According to ωB97M-V//ωB97X-D3(BJ), gaseous TiCl(NMe2)⁻ (anion of: chloro(dimethylamido)titanium) (remark: a ground state's spin is unsure) has a spin multiplicity of the ground state of 2.
According to ωB97M-V//ωB97X-D3(BJ), gaseous Al(NMe3) (name: (trimethylamine)aluminium) has a spin multiplicity of the ground state of 2.
At the ωB97M-V//ωB97X-D3(BJ) level, gaseous MoH(CO) (name: carbonylhydridomolybdenum) shows a spin multiplicity of the ground state of 6.
At the ωB97M-V//PBE0-D3(BJ) level, gaseous AuMe3(PH3) shows a ground-state spin multiplicity of 1.
At the ωB97M-V//ωB97X-D3(BJ) level, gaseous SiF(NH2) (name: amidofluorosilicon) shows a spin multiplicity of the ground state of 1.
According to ωB97M-V//ωB97X-D3(BJ), gaseous In(OMe)2⁺ (cation of: dimethoxoindium) has a spin multiplicity of the ground state of 1.
At the ωB97M-V//ωB97X-D3(BJ) level, gaseous MnCl(CO)4⁺ (cation of: tetracarbonylchloromanganese) shows a spin multiplicity of the ground state of 6.
At the ωB97M-V//ωB97X-D3(BJ) level, gaseous MoEt⁻ (anion of: ethylmolybdenum) shows a spin multiplicity of the ground state of 5.
According to ωB97M-V//ωB97X-D3(BJ), gaseous TiHCl⁺ (cation of: chlorohydridotitanium) has a spin multiplicity of the ground state of 2.
According to ωB97M-V//ωB97X-D3(BJ), gaseous PtMe⁺ (cation of: methylplatinum) (remark: spin-contaminated; lacks the spin-orbit correction) has a spin multiplicity of the ground state of 1.
At the ωB97M-V//ωB97X-D3(BJ) level, gaseous Zn(OSiH3)⁺ (cation of: (siloxo)zinc) (remark: the ion is at best metastable) shows a spin multiplicity of the ground state of 1.
According to ωB97M-V//ωB97X-D3(BJ), gaseous GaMe(PH3) (name: methyl(phosphine)gallium) has a spin multiplicity of the ground state of 1.